Calculated properties

the AbBcBbA BcCaCcB → AbBcBbA CaAbAaC interlayer slide in parallel bilayer WSi2N4 (biaxial strain ε = -2%, site order: bottom to top, uppercase = anion) was studied in rev-vdW-DF2 (remark: not checked against measurements; this method probably binds layers somewhat too strongly), where its interlayer cohesive energy equals 23.39 meV/Å^2, its potential energy barrier for sliding one layer over the other equals 9.84 meV per unit cell and its E_barrier/A for interlayer sliding equals 1.399 meV/Å^2.
The Ta_Zr–Ge_Zr complex in baddeleyite (ZrO2) (charge 0, spin 1/2, about C1 symmetry, nucleus: O with 3 Zr at 2.10 to 2.22 Å, 2.42 Å from the atom with the most spin) was studied in r²SCAN on HSE06 geometries (remark: this charge is never the stable one; in a test radical the isotropic part was over 25% off the all-electron value), where its isotropic hyperfine interaction with the oxygen-17 nucleus equals -41.2 MHz and its anisotropic ¹⁷O hyperfine coupling constant b (A∥ = a + 2b) equals -8.85 MHz.
Within r2SCAN, Zn2SnO4 (P4122) with Sb on 6.25% of the Zn sites (1.5×10²¹ cm⁻³) (periodic array of neutral dopants, site beside 4 O, at the undoped r2SCAN lattice, site symmetry 2, no spin-orbit coupling) (remark: the same calculation in HSE06 missed its lab check) is found to have a ΔEBM (pristine host, rigid-band model, equal electron density) of 1.375 eV, a Drude effective mass of the dopant-free host with as many conduction electrons, modelled with rigid bands of 0.471 m0 and an unscreened Drude plasma frequency of the pure host with equivalent rigid-band electron doping of 2.13 eV.
Within optB88-vdW//rev-vdW-DF2, the reaction cyclo[C(CH3)(NCH3)N(CH3)SiH2]* → SiH2C(CH3)(NCH3)2* on Ni/Si-terminated NiSi(010) (axes b < a < c) (remark: not checked against measurements; a bond is so stretched that an adsorbate may be little more than its pieces) is found to have a reaction energy at infinite separation of the adsorbed species of -0.77 eV.